Calculated properties

Ni2GeSi [Pmc21], (010) surface, 16.8 Å film by DFT-LDA → workfunction 4.67 eV